Calculations on a C atom (in C3H7AlO; bonded to H, O and 2 C) of the adsorbed product of the step O-H* + O-AlMe(OiPr)* → (O)2Al(OiPr)* + CH4 (earlier: AlMe2(OiPr) monomer binds at O-H and loses Me as CH4) on hydroxylated m-HfO2(-111) slab with 2.3 singly coordinated and 2.3 bridge-bonded OH groups per nm² of surface (surface concentration Γ = 0.76 nm⁻²) with PBEsol ΔSCF on r2SCAN+rVV10 geometries (remark: its lab check passed, but had no case like this; the product may have lower forms) yield a core-level C 1s binding energy (from the vacuum level of the adsorbate-free surface, calibrated to one measured line) of 291.47 eV.